Computed values

| formula | space group | case | theory | theoretical electronic band gap [eV] |
|---|---|---|---|---|
| (110) K3In2Br5 surface | I4/mmm | 9.8-Å-thick slab | HSE06 | 2.9 |
| (001) Pt5Ni7 surface | C2/m | 11.0-Å-thick slab | HSE06 | 0.0 |